α-AlF3(01-12) at its sixfold-coordinated site, ligand transfer F* + AlCl(CH3)2 → CH3* + AlFCl(CH3), which hands CH3 to a top Al atom (originally bonded to 6 F; already with 1 CH3 in place of as many F), 1.92 nm² surface cell by HSE06-D3(BJ)//r²SCAN+rVV10 (remark: r2SCAN+rVV10 missed its lab check on barriers; a lower path may exist; the product has a lower form) → overall barrier including desorption (largest rise from any state to a later one) 4.19 eV
inward diffusive transport of N at the mixed Si–Ti termination of Ti5Si3(0001), 4.2 nitrogen adatoms per square nanometer (2 per cell), all left on the surface but the most weakly bound, which moves from its best buried site no deeper than 2.15 Å to its best site 2.15 to 4.3 Å deep by BEEF-vdW on rescaled rev-vdW-DF2 geometries (remark: not checked against measurements) → overall activation barrier E_a (not ZPE-corrected) 2.62 eV